Simulation summary

ceria (CeO2), Ag on Ce's site; r2SCAN meta-GGA (remark: this charge state isn't settled); d_min(Ag–O), q = +5: 1.93 Å; displacement of Ag from the lattice site in charge state +5: 0.96 Å